| Formula | Case | Method | Remark | Result |
|---|---|---|---|---|
| TMS-functionalized α-cristobalite SiO$_{2}$(101) with 2.4 O-TMS and 2.4 OH per nm² | Si atom (in Cl2Si; bonded to 2 Cl, and to C and Si of the surface) of reacted SiCl2 (turned into CH3Cl2Si (with CH3 from the slab, on Si)), 0.61 nm⁻² coverage | PBEsol ΔSCF on r2SCAN+rVV10 geometries | its lab check passed, but had no case like this; one of several forms of this termination; other products may be lower | BE(Si 2p3/2) relative to E$_{vac}$ of the surface prior to adsorption (single-line experimental calibration) 106.34 eV; Si 2p3/2 BE shift from the substrate signal -1.24 eV |
| adsorbed ClF$_{3}$ on clean In$_{0.5}$Ga$_{0.5}$As(110) | coverage 0.69 per nm², reacted: split into Cl (on As and In), F (on Ga), F (on In) and F (on Ga and In), 3 Cl-F bonds opened | r2SCAN+rVV10 | this method missed its lab check; the alloy is an ordered stand-in; other products may be lower | reactive adsorption energy from the gas (negative if exothermic) -9.07 eV |